formula	system	method	aluminum-27 nuclear quadrupole coupling eQV_zz/h [MHz]	asymmetry parameter η	net unpaired spin inside the atomic Voronoi polyhedron [electrons]	p contribution to the site's PAW-sphere spin magnetisation [electrons]	d-projected spin magnetization within the atom's PAW sphere [electrons]
aluminum nitride	substitutional Pt impurity at the Al site, charge 0, spin 3/2, about C3v symmetry, nucleus: Al with 4 N at 1.87 to 1.89 Å, 3.1 Å from the atom with the most spin, mean of 3 alike	HSE06	2.62	0.72	0.008	0.001	0.003